Simulation summary

barium thorate (BaThO3) in R-3c, No. 167 was studied in DFT (r2SCAN), where its heat of formation equals -3.62 eV/atom.